Compound  System  Theory  Remark  Result
hydrogen interstitial defect in amorphous In-Ga-Zn oxide of metal composition In:Ga:Zn = 2:1:3  independent structural model 3 with 162 atoms  HSE06 (relaxed in HSE06) + transition-state theory with r²SCAN prefactors  a learned potential made the glass; the activation energy is too high, to judge by measurements  log10 D_0 (cm²/s), q = +1, 100–400 °C -1.0
H interstitial in amorphous Ga-Zn-O (Ga:Zn = 5:1)  independent structural model 6 with 174 atoms  r²SCAN + transition-state theory  a learned potential made the glass; the activation energy is too high, to judge by measurements  log10 D_0 (cm²/s), q = +1, 100–400 °C -0.7
interstitial H in amorphous In-Ga-Zn oxide (In:Ga:Zn = 2:1:1)  171-atom sample no. 1  DD-PBE0 + transition-state theory with r²SCAN prefactors  a learned potential made the glass; the activation energy is too high, to judge by measurements  log10 D_0 (cm²/s), q = +1, 100–400 °C -1.3
V_O defect in amorphous In-Ga-Zn oxide, In/Ga/Zn = 1/4/1  independent structural model 6 with 174 atoms  HSE06 + transition-state theory with r²SCAN prefactors  a learned potential made the glass; not checked against measurements; corrected for the glass's own relaxation  log10 D_0 (cm²/s), q = +2, 100–400 °C -1.0
interstitial H in amorphous In-Ga-Zn oxide (In:Ga:Zn = 10:1:1)  177-atom sample no. 7  r²SCAN + transition-state theory  a learned potential made the glass; the activation energy is too high, to judge by measurements  log10 D_0 (cm²/s), q = +1, 100–400 °C -1.4
H interstitial in amorphous In-Ga-O (In:Ga = 2:1)  independent structural model 2 with 180 atoms  HISS + transition-state theory with r²SCAN prefactors  a learned potential made the glass; the activation energy is too high, to judge by measurements  log10 D_0 (cm²/s), q = +1, 100–400 °C -1.5